Calculated properties

When the band of the bend of OH bonded to Si (mixed with the motion of the slab's own bonds; Si-O stretch of OH bonded to Si; the 2nd highest in wavenumber of 3 such; one mode per cell) at the reacting site after the step O-H* + SiMe3Cl → O-SiMe3* + HCl on a-SiO$_{2}$ surface at a coverage of 4.1 OH/nm² (cell covering 1.5 square nanometres) is calculated with PBEsol (remark: not checked against measurements; one small patch, and a learned potential made the glass; the product may have lower forms; rough, from few k-points), the total in-plane IR intensity per cell (both components added) is 5.3 km/mol.